Simulation summary

| compound | symmetry | theory | result |
|---|---|---|---|
| C4H12Cu3N20 | P-1 | r2SCAN+rVV10 | NN N–H separation 1.02 angstrom; NN C–H separation 1.09 angstrom; dNN(N–N) 1.14 angstrom; NN C–N separation 1.47 angstrom; NN Cu–N separation 1.93 angstrom |
| Au5AlSn4 | P-1 | DFT-r2SCAN | NN Au–Al separation 2.54 angstrom; NN Au–Sn separation 2.77 angstrom |
| Sc6As2Se3S | C2/m | DFT-r2SCAN | NN Sc–S separation 2.59 angstrom; NN Sc–As separation 2.66 angstrom; NN Sc–Se separation 2.75 angstrom |
| Na2Ti2Sb2O | I4/mmm | DFT-r2SCAN | NN Ti–O separation 2.08 angstrom; NN Ti–Sb separation 2.89 angstrom; NN Na–O separation 2.99 angstrom |
| MgZnHfO4 | Imma | DFT-r2SCAN | NN Zn–O separation 1.99 angstrom; NN Hf–O separation 2.06 angstrom; NN Mg–O separation 2.09 angstrom |
| C10H16Cl4Se | C2/c | r2SCAN+rVV10 | NN C–H separation 1.09 angstrom; NN C–Cl separation 1.80 angstrom; NN C–Se separation 1.99 angstrom; NN Se–Cl separation 2.39 angstrom |
| Ti2Co3Sn | P-3m1 | DFT-r2SCAN | NN Ti–Co separation 2.52 angstrom; NN Co–Sn separation 2.62 angstrom |
| TmCuIn | P-62m | DFT-r2SCAN | NN Cu–In separation 2.70 angstrom; NN Tm–Cu separation 2.94 angstrom |
| NiPd4Zn3 | P4/mmm | DFT-r2SCAN | NN Ni–Pd separation 2.60 angstrom; NN Pd–Zn separation 2.60 angstrom |
| TiMoCu | P4/nmm | DFT-r2SCAN | dNN(Cu–Cu) 2.55 angstrom; NN Ti–Cu separation 2.63 angstrom; dNN(Mo–Mo) 2.69 angstrom |
| SrCuAl | C2/m | DFT-r2SCAN | NN Cu–Al separation 2.44 angstrom; NN Sr–Cu separation 2.97 angstrom |
| LaVS3 | Pnma | DFT-r2SCAN | NN V–S separation 2.30 angstrom; NN La–S separation 2.98 angstrom |
| BaCeAg2Cl8 | P-1 | r2SCAN+rVV10 | NN Ag–Cl separation 2.60 angstrom; NN Ce–Cl separation 2.70 angstrom; NN Ba–Cl separation 3.06 angstrom |
| NiIr4 | R-3m | DFT-r2SCAN | NN Ni–Ir separation 2.58 angstrom; dNN(Ir–Ir) 2.70 angstrom |
| Tl4SnS4 | P21/c | r2SCAN+rVV10 | NN Sn–S separation 2.40 angstrom; NN Tl–S separation 2.98 angstrom |
| Sr3Ga3Al2 | Cmcm | DFT-r2SCAN | NN Ga–Al separation 2.72 angstrom; NN Sr–Ga separation 3.23 angstrom |
| LiAm(CN2)2 | P2_1/m | DFT-r2SCAN | NN C–N separation 1.22 angstrom; NN Li–N separation 2.06 angstrom; NN Am–N separation 2.51 angstrom |
| CuSeF6 | P-1 | DFT-r2SCAN | NN Se–F separation 1.89 angstrom; NN Cu–F separation 1.93 angstrom |
| UMn2Al10 | Cmcm | DFT-r2SCAN | NN Mn–Al separation 2.56 angstrom; dNN(Al–Al) 2.61 angstrom; NN U–Al separation 3.13 angstrom |
| CePdGe | P6_3/mmc | DFT-r2SCAN | NN Pd–Ge separation 2.52 angstrom; NN Ce–Pd separation 3.20 angstrom |
| C13H10BrNO2 | P-1 | r2SCAN+rVV10 | NN H–O separation 1.01 angstrom; NN H–N separation 1.02 angstrom; NN C–H separation 1.08 angstrom; NN C–O separation 1.25 angstrom; NN C–N separation 1.37 angstrom; dNN(C–C) 1.38 angstrom |
| La4CO3 | P2/c | DFT-r2SCAN | NN La–C separation 2.56 angstrom; NN La–O separation 2.60 angstrom |
| CuCr4SnSe8 | F-43m | DFT-r2SCAN | NN Cu–Se separation 2.47 angstrom; NN Cr–Se separation 2.53 angstrom; NN Sn–Se separation 2.62 angstrom |
| Sr6Rh2Pd | P-31m | DFT-r2SCAN | NN Sr–Rh separation 2.95 angstrom; NN Sr–Pd separation 3.11 angstrom |
| Ta6W5Al | Immm | DFT-r2SCAN | NN Ta–W separation 2.76 angstrom; NN Ta–Al separation 2.82 angstrom |
| Sc6InAs2Se3 | C2/m | DFT-r2SCAN | NN Sc–As separation 2.69 angstrom; NN Sc–Se separation 2.70 angstrom; NN Sc–In separation 2.83 angstrom |
| CuZnGe2O6 | C2/c | DFT-r2SCAN | NN Ge–O separation 1.72 angstrom; NN Cu–O separation 1.93 angstrom; NN Zn–O separation 1.93 angstrom |
| Zn2NpO2(PO4)2 | C2/m | DFT-r2SCAN | NN P–O separation 1.53 angstrom; NN Np–O separation 1.85 angstrom; NN Zn–O separation 2.04 angstrom |
| YScZn2 | P4/mmm | DFT-r2SCAN | NN Sc–Zn separation 2.87 angstrom; NN Y–Zn separation 3.11 angstrom |
| Ni7Sb3 | C2/m | DFT-r2SCAN | NN Ni–Sb separation 2.52 angstrom; dNN(Ni–Ni) 2.58 angstrom |
| ZrMoB3 | Cmcm | DFT-r2SCAN | dNN(B–B) 1.81 angstrom; NN Mo–B separation 2.35 angstrom; NN Zr–B separation 2.49 angstrom |
| Ca2IrPt3Si4 | P-4m2 | DFT-r2SCAN | NN Pt–Si separation 2.42 angstrom; NN Ir–Si separation 2.45 angstrom; NN Ca–Pt separation 3.13 angstrom |